Computed values

Q: What does rev-vdW-DF2 give for the reaction MoCp(CO)2(NO)* → Mo(CO)2(NO)* + (Cp)* on Mo(110) precovered with 9.1 NH per nm² (slab cell with a surface area of 1.75 nm²) (remark: this method missed its lab check on clean surfaces' barriers; the layer has a lower arrangement that the search missed; the layer rearranges into a higher form than its reference, and a lower one may exist; a lower path may have been missed; DFT didn't follow the whole path)?
A: The E_TS − E_IS, with the adsorbed reactant as initial state is 4.17 eV and the transition-state energy relative to the gas-phase reactant is -1.01 eV.

Q: What does RPBE//rev-vdW-DF2 give for SiCl4* → SiCl3* + Cl* on the Si-terminated CoSi2(111) surface with 1.8 PF3/nm² preadsorbed (slab cell with a surface area of 1.12 nm²) (remark: the reactant is unbound in this method, so this means little)?
A: The E_TS − E_IS, with the adsorbed reactant as initial state is 1.63 eV.

Q: What does RPBE//rev-vdW-DF2 give for CH3CH2I* → C2H5* + I* on Ir(111) precovered with 2.9 CH2CHCH2/nm² (slab cell with a surface area of 1.03 nm²) (remark: the program warned about an electronic state; the layer rearranges into a higher form than its reference, and a lower one may exist; the reactant is unbound in this method, so this means little)?
A: The E_TS − E_IS, with the adsorbed reactant as initial state is 0.67 eV.

Task: estimate the rev-vdW-DF2 result for AlH(CH3)2Cl(ads) → AlH(CH3)2(ads) + Cl(ads) on Al-terminated NiAl(100) (remark: this method missed its lab check; a bond is so stretched that an adsorbate may be little more than its pieces).
Answer: E_TS − E_IS, with the adsorbed reactant as initial state 0.19 eV

Q: What does optB88-vdW//rev-vdW-DF2 give for the surface reaction CH3C(CH2)NCCH3* → CH3CNC(CH2)CH2* + H* over θ-CuAl2(101) (Al/Cu termination) (remark: the same calculation in rev-vdW-DF2 missed its lab check)?
A: The E_TS − E_IS, with the adsorbed reactant as initial state is 1.05 eV.

Q: What does optB88-vdW//rev-vdW-DF2 give for the dissociation of adsorbed SiBr2I into adsorbed SiBr2 and I on Si/Ti-terminated C54 TiSi2(131) (a < b < c setting) (remark: the same calculation in rev-vdW-DF2 missed its lab check; a reactant or product has no intact minimum)?
A: The E_TS − E_IS, with the adsorbed reactant as initial state is 0.02 eV.

Q: What does RPBE//rev-vdW-DF2 give for the reaction CH3C(O)2CHC(CH3)O* → CH3C(CH)O* + CH3C(O)O* on Pt(111)?
A: The E_TS − E_IS, with the adsorbed reactant as initial state is 0.10 eV.

Task: estimate the RPBE//rev-vdW-DF2 result for the elementary step *SiBrN(CH3)2 → *SiN(CH3)2 + *Br on tetragonal-phase MoSi2(110) with mixed Mo/Si termination (remark: the saddle has no imaginary mode on a rigid slab).
Answer: E_TS − E_IS, with the adsorbed reactant as initial state 0.28 eV

Q: What does r2SCAN+rVV10//rev-vdW-DF2 give for C2H4(ads) → 2 CH2(ads) on Rh(100) (remark: the same calculation in rev-vdW-DF2 missed its lab check)?
A: The E_TS − E_IS, with the adsorbed reactant as initial state is 1.15 eV and the transition-state energy relative to the gas-phase reactant is -0.51 eV.

Task: estimate the r2SCAN+rVV10//rev-vdW-DF2 result for cyclo[CH(SiCl3)CHCHCHCH]* ⟶ cyclo[CH(SiCl2)CHCHCHCH]* + Cl* on Mo5Si3(110) with Si termination (remark: the same calculation in rev-vdW-DF2 missed its lab check).
Answer: E_TS − E_IS, with the adsorbed reactant as initial state 1.11 eV and transition-state energy relative to the gas-phase reactant -0.72 eV

Q: What does r2SCAN+rVV10//rev-vdW-DF2 give for the reaction Ru(PF3)* → Ru* + PF3* on Ru(0001) precovered with 5.9 CO per nm² (slab cell with a surface area of 1.02 nm²) (remark: the same calculation in rev-vdW-DF2 missed its lab check on clean surfaces' barriers; a bond is so stretched that an adsorbate may be little more than its pieces; a ligand is bound by another atom than usual)?
A: The E_TS − E_IS, with the adsorbed reactant as initial state is 0.26 eV.

Task: estimate the optB88-vdW//rev-vdW-DF2 result for NH3(ads) → NH2(ads) + H(ads) on Al-terminated Ni2Al3(10-11) (remark: the same calculation in rev-vdW-DF2 missed its lab check).
Answer: E_TS − E_IS, with the adsorbed reactant as initial state 0.79 eV and transition-state energy relative to the gas-phase reactant -0.33 eV